Calculated properties

| Compound | Symmetry | Case | Theory | Change in distance of the outermost Sc atoms from the slab midplane on relaxation [angstrom] |
|---|---|---|---|---|
| Sc2Te3 (scandium sesquitelluride) | Fddd | (103) surface, outermost layer Sc2Te3, subsurface Sc2Te3 | r²SCAN+rVV10 | -0.19 |